Calculated properties

Cu2IrLa4Si3HCl (R3m) was studied in PBEsol, where its volume per atom equals 20 Å3/atom.

Within r2SCAN, argyrodite Ag7PSe6 is found to have a K_0 of 42 GPa.

Within r2SCAN, Gd24Ga8O47 (Pm) is found to have a shear modulus of elasticity of 61 GPa and an E-modulus of 159 GPa.

Fe2O13N4 (Fdd2) was studied in r²SCAN+U+rVV10, where its volume per atom equals 12 Å3/atom.